DFT results

| Formula | System | Functional | Remark | A_iso(33S) of the atom with the highest spin population, q = 0 [MHz] |
|---|---|---|---|---|
| a C dangling bond (backed by three Si) with added S near the interface of SiO2 on the polar faces of 4H-SiC | 1.0 Å into the 4H-SiC from interface 2, the C face, (000-1), of 4H-SiC against SiO2 | HSE | one site in one model; this method missed its lab check | 21.3 |